4H-SiC [No. 186], manganese-for-carbon substitution, 4H phase, quasicubic C site, +1 charge state, spin moment 2 μB, Mn displaced into an interstitial–vacancy-like configuration, without scattering by free carriers, direction-averaged
functional: r²SCAN + T-matrix and Boltzmann transport
remark: this method missed its lab check on dopants that give free carriers; the defect's scattering is probably a little low; leaves out scattering by the defect's spin or reorientation
lattice thermal conductivity at 300 K (1e17 defects/cm³): 426 W/(m K)
lattice thermal conductivity at 300 K (1e18 defects/cm³): 406 W/(m K)
lattice thermal conductivity at 300 K (1e19 defects/cm³): 311 W/(m K)
lattice thermal conductivity at 300 K (1e20 defects/cm³): 163 W/(m K)